Compound  Symmetry  Method  Remark  Excess enthalpy over a mechanical mixture of P21/m CsH2PO4 and P21/m CsH2AsO4 [meV/atom]
Cs2H4AsPO8  Pm  AM05  doubtful: it includes the strain energy of another functional's geometry  2.575